DFT results

Task: estimate the DD-RSH-CAM result for CdH2F4 (Fddd).
Answer: calculated minimum direct energy gap 11.00 eV

Q: What does r2SCAN give for Zn4Hg3Se3Te4 (#160) (-2% equibiaxial strain in (0001))?
A: The (0001) out-of-plane strain is 1.453 %.

Task: estimate the r2SCAN result for CuFeBr2I2 (#1).
Answer: formation energy from the elements -0.62 eV atom⁻¹

Q: What does rVV10 give for C4H21NO6 (#11) (remark: doubtful: the cell isn't fully relaxed)?
A: The lowest zone-center optical phonon frequency (negative if imaginary) is 47.54 cm^-1.